{"compound": "interstitial H near the interface of orthorhombic Hf0.5Zr0.5O2(100) on amorphous Al2O3", "system": "6.5 Å into the orthorhombic Hf0.5Zr0.5O2 from interface 1, bonded to 1 O at charge +1, bonded to 1 Hf + 1 Zr at charge -1", "method": "TASK", "remark": "one site in one model; a metastable level in HSE06; the H stays a proton, with its electrons on the stack's own atoms; its depth differs with its charge; the same calculation in HSE06 missed its lab check", "Fermi energy, from the orthorhombic Hf0.5Zr0.5O2 VBM, at which charge states +1 and 0 are equally stable [eV]": 5.03, "Fermi energy, from the orthorhombic Hf0.5Zr0.5O2 VBM, at which charge states 0 and -1 are equally stable [eV]": 2.03}